Computed values

formula	space group	method	result	observed
Hf6NSc	C2/c	r²SCAN	mass density 11.64 g/cm3; decomposition energy (negative if stable) 35 meV atom⁻¹; cohesive energy per atom 6.39 eV/atom; DOS at EF 0.69 per eV per atom	-
BrN3Pr4	P6_3/mmc	r²SCAN	mass density 7.07 g/cm3; decomposition energy (negative if stable) 9 meV atom⁻¹; DOS at EF 0.58 per eV per atom	-
zinc-blende GaP	F-43m	r²SCAN	mass density 4.13 g/cm3; decomposition energy (negative if stable) -459 meV atom⁻¹; cohesive energy per atom 3.64 eV/atom	density 4.13 g/cm³ (theoretical density), cohesive energy 163 kcal/mol
GeLaO6Sb	P312	r²SCAN	mass density 5.97 g/cm3; decomposition energy (negative if stable) -37 meV atom⁻¹; cohesive energy per atom 5.41 eV/atom	-
lithium aluminum disulfide	I-42d	r²SCAN	mass density 2.06 g/cm3; decomposition energy (negative if stable) -87 meV atom⁻¹; cohesive energy per atom 4.24 eV/atom	-
Hf4N4W	I4/m	r²SCAN	mass density 14.35 g/cm3; decomposition energy (negative if stable) 196 meV atom⁻¹; cohesive energy per atom 7.35 eV/atom; DOS at EF 0.14 per eV per atom	-
Cu2PrSi2	I4/mmm	r2SCAN+rVV10	mass density 6.55 g/cm3; decomposition energy (negative if stable) -72 meV atom⁻¹; DOS at EF 0.24 per eV per atom	-
gallium vanadate	P2/c	r²SCAN	mass density 5.31 g/cm3; decomposition energy (negative if stable) 40 meV atom⁻¹; cohesive energy per atom 5.44 eV/atom	-
strontium yttrium tantalate	I4/m	r2SCAN+rVV10	mass density 6.42 g/cm3; decomposition energy (negative if stable) 16 meV atom⁻¹; cohesive energy per atom 6.88 eV/atom	-
braunite Mn7O12Si	-	r²SCAN	mass density 4.82 g/cm3; decomposition energy (negative if stable) -14 meV atom⁻¹; cohesive energy per atom 5.30 eV/atom	density 4.8 g/cm³ (braunite)
orthorhombic calcium hafnate	Pnma	r²SCAN	mass density 6.98 g/cm3; decomposition energy (negative if stable) -38 meV atom⁻¹; cohesive energy per atom 7.05 eV/atom	-
La5Bi4Se	Immm	PBEsol	mass density 7.94 g/cm3; decomposition energy (negative if stable) 15 meV atom⁻¹; DOS at EF 0.32 per eV per atom	-
Zr5SiSb3	P63/mcm	r²SCAN	mass density 7.46 g/cm3; decomposition energy (negative if stable) -19 meV atom⁻¹; cohesive energy per atom 5.41 eV/atom; DOS at EF 0.42 per eV per atom	-
Mo3Al4Si2	C2	r²SCAN	mass density 5.75 g/cm3; decomposition energy (negative if stable) 69 meV atom⁻¹; cohesive energy per atom 4.84 eV/atom; DOS at EF 0.49 per eV per atom	-
Er5HgTl3	P6_3/mcm	r²SCAN	mass density 11.43 g/cm3; decomposition energy (negative if stable) -6 meV atom⁻¹; DOS at EF 0.45 per eV per atom	-
CdCu4Er	F-43m	r²SCAN	mass density 9.87 g/cm3; decomposition energy (negative if stable) -68 meV atom⁻¹; DOS at EF 0.42 per eV per atom	-
Co4Mn3Si	R-3m	r²SCAN	mass density 7.97 g/cm3; decomposition energy (negative if stable) 36 meV atom⁻¹; cohesive energy per atom 4.45 eV/atom; DOS at EF 0.54 per eV per atom	-
GaHo4Se3	Pm-3m	r2SCAN+rVV10	mass density 8.60 g/cm3; decomposition energy (negative if stable) 3 meV atom⁻¹; DOS at EF 0.25 per eV per atom	-
Ti2W2C3	R-3m	r²SCAN	mass density 10.73 g/cm3; cohesive energy per atom 7.52 eV/atom; DOS at EF 0.265 per eV per atom	-
OSn2Zr6	P4/mnc	PBEsol	mass density 7.59 g/cm3; decomposition energy (negative if stable) 90 meV atom⁻¹; DOS at EF 0.56 per eV per atom	-
Ba12CuPd5	C2/m	r2SCAN+rVV10	mass density 4.57 g/cm3; decomposition energy (negative if stable) 20 meV atom⁻¹; cohesive energy per atom 3.28 eV/atom; DOS at EF 0.59 per eV per atom	-
Co8Fe	I4/mmm	r²SCAN	mass density 8.88 g/cm3; decomposition energy (negative if stable) 44 meV atom⁻¹; cohesive energy per atom 4.73 eV/atom; DOS at EF 0.72 per eV per atom	-
O7Ta2Th	C2/m	r2SCAN+rVV10	mass density 9.46 g/cm3; decomposition energy (negative if stable) -21 meV atom⁻¹; cohesive energy per atom 7.79 eV/atom	-
Co2MnPb	Fm-3m	r²SCAN	mass density 11.24 g/cm3; decomposition energy (negative if stable) 329 meV atom⁻¹; cohesive energy per atom 3.64 eV/atom; DOS at EF 0.60 per eV per atom	-
VSCl	Pmmn	r²SCAN	mass density 3.08 g/cm3; cohesive energy per atom 4.33 eV/atom	-
O8Ta3	Pmma	r²SCAN	mass density 7.54 g/cm3; decomposition energy (negative if stable) 91 meV atom⁻¹; cohesive energy per atom 7.10 eV/atom; DOS at EF 0.24 per eV per atom	-
trigonal iron thiogallate	-	r2SCAN+rVV10	mass density 3.85 g/cm3; decomposition energy (negative if stable) 27 meV atom⁻¹	-
Rb4V2O7	C2/m	r2SCAN+U	mass density 3.69 g/cm3; decomposition energy (negative if stable) -13 meV atom⁻¹	-
CaF4Pd	I4/mcm	r2SCAN+rVV10	mass density 4.66 g/cm3; decomposition energy (negative if stable) 13 meV atom⁻¹; cohesive energy per atom 4.55 eV/atom	density 4.58 g/cm³ (KBrF4 type, X-ray)
dolomite-type barium titanium borate	R-3	r²SCAN	mass density 4.18 g/cm3; decomposition energy (negative if stable) -8 meV atom⁻¹; cohesive energy per atom 6.67 eV/atom	-
Ga4GeSb2Se	I-42m	r2SCAN+rVV10	mass density 5.39 g/cm3; decomposition energy (negative if stable) 27 meV atom⁻¹; cohesive energy per atom 3.31 eV/atom	-
Cu4MnSe4	I-42m	r²SCAN	mass density 5.95 g/cm3; decomposition energy (negative if stable) 21 meV atom⁻¹; cohesive energy per atom 3.56 eV/atom; DOS at EF 0.47 per eV per atom	-